Simulation summary

[PET-OMat-S (machine-learned potential)] BaSrNi2Zn2Ge4 [C222]: volume = 19.9 Å³ per atom
[GGA-PBEsol] Al2TeSSe [Cc]: calculated band gap = 2.24 eV
[HSE] U2CuNiP4 [P21/m], 2 + 2 superlattice: density of states within about 0.4 eV of the Fermi level = 0.227 states/eV per atom, spin polarisation near the Fermi level = 25.77 %, largest spin moment on one atom = 1.816 μB
[AM05+U] Sr2FeCuO4 [Amm2], superlattice with a 1 + 1 repeat: magnetic moment = 0.57 μB per atom
[HSE] Cu2AlGaO4 [P2/c], superlattice with a 2 + 2 repeat (remark: doubtful): hole mass (harmonic mean over directions) = 2.294 m_e
[rev-vdW-DF2] ZrNb2MoS8 [Cm]: formation energy = -1.20 eV per atom
[HSE] Ca2Pd4SnGeSi2 [P4mm], superlattice with a 2 + 2 repeat: formation energy = -0.81 eV per atom
[HSE] β-CuCNS [R3m]: formation energy = 0.11 eV per atom
[optB88-vdW+U+SOC] GdVO4 [I41/amd]: magnetic moment = 1.16 μB per atom
[r²SCAN] Sr2MgGa7 [P-4m2]: lattice constant a = 4.398 Å, lattice constant c = 11.04 Å, density = 5.344 g/cm³, mean distance to the nearest neighbour = 2.742 Å, mean distance from Sr to its 16 nearest neighbours = 3.443 Å
[SevenNet-l3i5 (machine-learned potential)] CdNiSn2N4 [P2221], superlattice with a 2 + 2 repeat: formation energy = 0.33 eV per atom
[mBEEF] TaMoN [P4/nmm] (remark: doubtful: it includes the strain energy of another functional's geometry): formation energy = -0.75 eV per atom